According to r2SCAN, trigonal ordered Hg<sub>0.5</sub>Zn<sub>0.5</sub>S (#156) has a lattice parameter along the a axis of 3.971 Å and a c-axis lattice parameter of 6.635 Å.
According to PBEsol, orthorhombic Bi<sub>2</sub>Se<sub>3</sub>(010) surface (#62) (4.1 Å thick layer) has an IP of 5.64 eV.
According to r2SCAN+D3(BJ), tetragonal Li<sub>3</sub>Cl<sub>2</sub>Br (#139) has a Voigt–Reuss–Hill shear modulus of 24.37 GPa, an E<sub>VRH</sub> of 59.31 GPa, an elastic stiffness c11 of 68.30 GPa, an elastic stiffness c12 of 16.73 GPa, an elastic stiffness c13 of 19.65 GPa and an elastic stiffness c33 of 65.50 GPa.
At the PBE level, hexagonal NiFe(11-20) surface (#187) (5.0 Å thick layer) shows a density of electronic states g(E) within roughly 0.2 eV on either side of the Fermi level of 1.040 states/eV per atom, a spin polarization ratio near the Fermi energy of -63.80 % and a largest local spin magnetic moment μ<sub>spin</sub> of 2.968 μ_B.
According to PET-OMat-S (machine-learned potential), rhombohedral PbSnCl<sub>4</sub> (#166) has a V/N of 28.7 Å³ per atom.
According to LDA, cubic YSn<sub>3</sub>(111) surface (#221) (5.3 Å thick layer) has an average nearest-neighbor distance of 3.176 Å, a slab thickness between the outermost nuclei of 2.776 Å and a shortest interatomic distance of 3.155 Å.
At the PBE level, Hf substituting for Al in AlGaMgO4 (R3m) (1 in 4) shows a lattice parameter along the a axis of 3.120 Å, a c-axis lattice parameter of 29.64 Å, an avg. dopant–NN distance (6 neighbors) of 2.136 Å and a change in average atomic volume of 11.89 %.
According to PBEsol, TaVO5 (P2/m) has a theoretical density of 4.727 g/cm3, an average nearest-neighbor distance of 1.785 Å, a lattice parameter along the a axis of 5.419 Å, a unit-cell parameter b of 3.425 Å, a c-axis lattice parameter of 11.81 Å and a β (conventional cell) of 91.73 deg.
According to PBE, rhombohedral ordered GaAs<sub>0.4</sub>Sb<sub>0.6</sub>(11-20) surface (#160) (4.3 Å thick layer) has an IP of 4.97 eV.
According to WC, the (001) surface of rock-salt YBi (Fm-3m) (12.7 Å film) (remark: doubtful: it includes the strain energy of another functional's geometry) has a surface energy of 0.58 J/m2.
According to PBEsol, the (010) surface of ZrTiSi2 (Pmc21) (15.5 Å film) has a work function Φ of 3.81 eV.
According to LDA, orthorhombic PtNiSi<sub>2</sub> (#26) has a density of electronic states g(E) within roughly 0.2 eV on either side of the Fermi level of 0.239 states/eV per atom.
According to PBE, orthorhombic ordered W<sub>0.5</sub>Mo<sub>0.5</sub>(100) surface (#65) (11.0 Å thick layer) has a density of electronic states g(E) within roughly 0.2 eV on either side of the Fermi level of 0.872 states/eV per atom.
At the LDA level, tetragonal RhCo<sub>3</sub>Ni<sub>4</sub>Al<sub>8</sub> (#123) shows a lattice parameter along the a axis of 2.844 Å and a c-axis lattice parameter of 22.56 Å.
At the r2SCAN level, Co substituting for Ru in RuB2 (Pmmn) (1 in 16) shows a substitution energy of 1.09 eV.
According to SevenNet-l3i5 (machine-learned potential), Mn substituting for Ti in TiAl3 (C2/m) (1 in 6) has a substitution energy of 0.32 eV.
At the SevenNet-l3i5 (machine-learned potential) level, orthorhombic ordered Ta<sub>0.5</sub>Nb<sub>0.5</sub>B (#38) shows a formation enthalpy of -0.80 eV per atom.
At the PBE level, trigonal PtAu<sub>2</sub>Cu<sub>9</sub>(0001) surface (#164) (12.8 Å thick layer) (remark: doubtful) shows a density of electronic states g(E) within roughly 0.2 eV on either side of the Fermi level of 0.272 states/eV per atom.
At the r2SCAN level, CrB-type CaSi(001) surface (7.7 Å thick layer) shows a density of electronic states g(E) within roughly 0.2 eV on either side of the Fermi level of 0.445 states/eV per atom.
At the PET-MAD-S 1.6 (machine-learned potential) level, tetragonal In<sub>4</sub>AsP<sub>2</sub>N (#111) shows a Voigt–Reuss–Hill shear modulus of 29.33 GPa, an E<sub>VRH</sub> of 77.87 GPa, a highest Γ-point phonon frequency of the simulation cell of 427.9 cm⁻¹, a mixing enthalpy with respect to P-43m In<sub>4</sub>AsP<sub>3</sub> and P-43m In<sub>4</sub>AsN<sub>3</sub> of 49.09 meV/atom, a polycrystalline Poisson's ratio ν (Hill average) of 0.328 and a Vickers hardness H<sub>V</sub> from an empirical formula of 4.429 GPa.
According to PBE, a neutral C interstitial defect in monoclinic ordered Zr<sub>0.25</sub>Ti<sub>0.75</sub>MoSi<sub>2</sub> (#5) (32-atom host supercell) has a density of electronic states g(E) within roughly 0.4 eV on either side of the Fermi level of 0.596 states/eV per atom.
At the PBEsol level, monoclinic MgCdZnO<sub>3</sub> (#8) shows a B<sub>0</sub> of 119 GPa.
According to r2SCAN, the (100) surface of Au4NI (I-4m2) (7.2 Å film) has an E<sub>vac</sub> − E<sub>CBM</sub> of 3.69 eV.
According to r2SCAN+rVV10, a slab model of the (10-11) surface of In (thickness t ≈ 12 Å) has a work function Φ of 3.85 eV.